Computed values

crystal & space group & theory & remark & DOS near EF (about ±0.4 eV) [states/eV per atom] \\
\hline
CdCu2O3 & Pmmn & HSE03 & doubtful: a missing or small moment may come from starting with too little spin, or none & 0.225 \\